DFT results

## trigonal ordered K1.5Na0.5TeO3 [No. 147]
optB88-vdW results
hole conductivity effective mass (directional harmonic mean): 2.126 mₑ

## monoclinic TaNbO5 (tantalum niobium oxide) [No. 6], uniaxial [001] strain of -3%
PBE results
hole conductivity effective mass (directional harmonic mean): 1.991 mₑ
E_strain: 5.430 meV/atom
uniaxial tensile stress (negative in compression): -3.780 GPa